Al on the Sc site at the Σ5 (210)[001] symmetric tilt grain boundary of L1_2 Al3Sc, 0.89 solute atoms per nm² / r2SCAN (remark: not checked against measurements) / segregation energy from the same sort of site in bulk Al3Sc (negative if bound) (most stable site): -0.44 eV